{"formula": "Hf2Co3Ru", "sg": "R-3m", "xc": "r2SCAN meta-GGA", "DOS at the Fermi level (SOC included) [per eV per atom]": 0.83, "binding energy per atom relative to free atoms (SOC included) [eV/atom]": 5.67}
{"formula": "V6Rh5Ir", "sg": "C2/m", "xc": "r2SCAN meta-GGA", "DOS at the Fermi level (SOC included) [per eV per atom]": 0.52, "binding energy per atom relative to free atoms (SOC included) [eV/atom]": 5.49}
{"formula": "Pd9Cu2Sn", "sg": "P4/mmm", "xc": "r2SCAN meta-GGA", "DOS at the Fermi level (SOC included) [per eV per atom]": 0.84}
{"formula": "La5Sc4Pt4", "sg": "I4/m", "xc": "r2SCAN meta-GGA", "DOS at the Fermi level (SOC included) [per eV per atom]": 0.98, "binding energy per atom relative to free atoms (SOC included) [eV/atom]": 5.10}
{"formula": "MgTiNiPt", "sg": "F-43m", "xc": "r2SCAN meta-GGA", "DOS at the Fermi level (SOC included) [per eV per atom]": 0.32, "binding energy per atom relative to free atoms (SOC included) [eV/atom]": 4.65}
{"formula": "Pd6PtAg5", "sg": "Immm", "xc": "r2SCAN meta-GGA", "DOS at the Fermi level (SOC included) [per eV per atom]": 0.68}
{"formula": "Sc5Sn2Ge2", "sg": "Cmce", "xc": "r2SCAN meta-GGA", "DOS at the Fermi level (SOC included) [per eV per atom]": 0.35}
{"formula": "Hf2Zr6Fe", "sg": "P-62m", "xc": "r2SCAN meta-GGA", "DOS at the Fermi level (SOC included) [per eV per atom]": 1.21, "binding energy per atom relative to free atoms (SOC included) [eV/atom]": 5.54}
{"formula": "Ti2TaB4", "sg": "Immm", "xc": "r2SCAN meta-GGA", "DOS at the Fermi level (SOC included) [per eV per atom]": 0.28, "binding energy per atom relative to free atoms (SOC included) [eV/atom]": 6.89}
{"formula": "Zr5SiSb3", "sg": "P63/mcm", "xc": "r2SCAN meta-GGA", "DOS at the Fermi level (SOC included) [per eV per atom]": 0.43}
{"formula": "DyPt2Ge2", "sg": "P4/nmm", "xc": "r2SCAN meta-GGA", "DOS at the Fermi level (SOC included) [per eV per atom]": 0.52}
{"formula": "RbCuPaTe4", "sg": "P21/m", "xc": "r²SCAN+rVV10", "DOS at the Fermi level (SOC included) [per eV per atom]": 0.25}
{"formula": "Ti2Ir", "sg": "I4/mmm", "xc": "r2SCAN meta-GGA", "DOS at the Fermi level (SOC included) [per eV per atom]": 0.39, "binding energy per atom relative to free atoms (SOC included) [eV/atom]": 6.00}
{"formula": "LuZnSn2", "sg": "P4/nmm", "xc": "r2SCAN meta-GGA", "DOS at the Fermi level (SOC included) [per eV per atom]": 0.38}
{"formula": "Au2AgGa", "sg": "P4/mmm", "xc": "r2SCAN meta-GGA", "DOS at the Fermi level (SOC included) [per eV per atom]": 0.26}
{"formula": "Ga4Bi3As", "sg": "P-43m", "xc": "r²SCAN+rVV10", "DOS at the Fermi level (SOC included) [per eV per atom]": 0.06}
{"formula": "Ti6AgBi2", "sg": "P-62m", "xc": "r2SCAN meta-GGA", "DOS at the Fermi level (SOC included) [per eV per atom]": 0.76}
{"formula": "Sr2CaPt7Al2", "sg": "R-3m", "xc": "r2SCAN meta-GGA", "DOS at the Fermi level (SOC included) [per eV per atom]": 0.37}
{"formula": "Y3PdAgAuIn3", "sg": "P-6", "xc": "r2SCAN meta-GGA", "DOS at the Fermi level (SOC included) [per eV per atom]": 0.38}
{"formula": "Hf2AlSi2", "sg": "Immm", "xc": "r2SCAN meta-GGA", "DOS at the Fermi level (SOC included) [per eV per atom]": 0.38, "binding energy per atom relative to free atoms (SOC included) [eV/atom]": 5.66}
{"formula": "Na2GdOsO6", "sg": "C2/m", "xc": "r2SCAN meta-GGA", "DOS at the Fermi level (SOC included) [per eV per atom]": 0.28}
{"formula": "Y4CoBi", "sg": "P21/c", "xc": "r2SCAN meta-GGA", "DOS at the Fermi level (SOC included) [per eV per atom]": 0.41}
{"formula": "Mg4RhIrGe2", "sg": "P-6m2", "xc": "r2SCAN meta-GGA", "DOS at the Fermi level (SOC included) [per eV per atom]": 0.26}
{"formula": "Ca8PdAu5", "sg": "I-4", "xc": "r2SCAN meta-GGA", "DOS at the Fermi level (SOC included) [per eV per atom]": 0.47}